According to DFT-PBEsol, GaPSSe3 [P1] has a ΔH_f of -0.31 eV atom⁻¹.

According to DFT-r2SCAN, AgCuSi₂N₂O₂ [Pm] has a ΔH_f of -1.36 eV atom⁻¹.